DFT results

- Ti2Ru(010) in Cmcm, film thickness 6.6 Å: DFT-HSE06 (remark: doubtful: it includes the strain energy of another functional's geometry) surface energy σ 2.75 J m⁻²
- Pt3TaTeSe7 in Pm, two-dimensional crystal, 1L nanosheet: HSE06+D3(BJ) (remark: doubtful) work function φ 4.66 eV